DFT results

| compound | space group | system | method | WF [eV] |
|---|---|---|---|---|
| Ti6C5 | C2/m, No. 12 | (10-1) slab | r²SCAN | 3.93 |
| Ga5CoSc | P4/mmm, No. 123 | (113) slab, ISPIN = 1 | r²SCAN | 4.33 |
| CdRhSr | P21/c, No. 14 | (11-1) slab | r²SCAN | 3.25 |
| RuMo4 | R-3m, No. 166 | (01-15) slab | r²SCAN | 4.62 |
| SnPdLa | Pnma, No. 62 | (101) slab | r²SCAN | 2.81 |
| Ga2InNi3 | P6/mmm, No. 191 | (20-21) slab, ISPIN = 1 | PBEsol | 4.52 |
| RhRu3 | P63/mmc, No. 194 | (0001) slab | r²SCAN | 5.05 |
| Ho6Tl2C | Fm-3m | (110) surface | r²SCAN | 3.26 |
| YWN2 | Pnma | (011) surface | r²SCAN | 2.29 |
| Zr8ZnN4 | I4/m, No. 87 | (310) slab | r²SCAN | 3.57 |
| V3Ti4 | P21/m, No. 11 | (11-1) slab | r²SCAN | 3.51 |
| InEr3N | Pm-3m, No. 221 | (211) slab | r²SCAN | 2.95 |
| PbCo2Zr2 | P4/mbm, No. 127 | (201) slab | r²SCAN | 3.92 |
| Al3La4O10 | I4/mmm, No. 139 | (001) slab | r2SCAN+rVV10 | 2.93 |
| Cr2Ta2C3 | R-3m, No. 166 | (0001) slab, ISPIN = 1 | PBEsol | 4.37 |
| SnAc3Se2 | C2/c, No. 15 | (131) slab | r2SCAN+rVV10 | 2.80 |
| CrB-type YGe | Cmcm, No. 63 | (010) slab | r2SCAN+rVV10 | 2.61 |
| Ag2CaGe2 | I4/mmm, No. 139 | (103) slab | PBEsol | 4.13 |
| Al2Zr3O | P4132, No. 213 | (520) slab | r²SCAN | 3.58 |
| TaRu2 | I4/mmm | (102) surface | r2SCAN+rVV10 | 4.71 |
| W2Mo3Si3 | Ibam | (110) surface | r²SCAN | 4.82 |
| scandium digermanide (ScGe2) | Cmcm, No. 63 | (111) slab | r²SCAN | 4.14 |
| Ti2Ge3 | Cmce, No. 64 | (110) slab | r²SCAN | 4.50 |
| ordered ZrIn0.8Al0.2 | P4/m, No. 83 | (310) slab | r²SCAN | 3.88 |